Calculated properties

Ni5GaP in P4/mmm, +0.8% biaxial strain in the (100) plane by AM05 -> average DOS within approximately ±0.2 eV of the Fermi level 0.186 states/eV per atom
Co₅IrSc₆ in Cmmm by HSE -> calculated bandgap 0.00 eV